## Cu₃Ga₃SiSe₈ (P4̄, no. 81)
RS-DDH results
calculated band gap: 1.84 eV

## ZrZnSn (P6₃/mmc, no. 194)
DFT-PBEsol results
volume: 19.1 Å³ per atom

## CsCdTlCl6 (P312)
DFT-HSE06 results
calculated band gap: 3.75 eV

## CaHfGeO₅ (C2/c, no. 15)
DFT-HSE06 results
calculated smallest direct gap: 5.704 eV

## NiZn2Al6 (P-62m)
DFT-PBEsol results
density of states within about 0.2 eV of the Fermi level: 0.301 states/eV per atom

## HgScAu₂Si₂ (P6̄m2, no. 187), +3% (0001) biaxial strain
DFT-r2SCAN results
lowest optical phonon at the zone centre (negative if imaginary): 46.97 cm⁻¹

## VPd2Cd (Cmmm)
DFT-PBEsol results
volume: 15.0 Å³ per atom

## irarsite (IrAsS) (P2₁3, no. 198)
DFT-r2SCAN results
remark: without LO-TO splitting
highest zone-center phonon: 393 cm⁻¹